{"compound": "adsorbed H2S on bare Ru(0001)", "system": "coverage 0.99 per nm², intact", "method": "r2SCAN+rVV10", "remark": "at best metastable, as a reacted form is lower in r2SCAN+rVV10", "shortest interfacial S-Ru bond, adsorbate S to substrate Ru [angstrom]": 2.32, "largest Δr(S–H) upon adsorption [angstrom]": 0.022}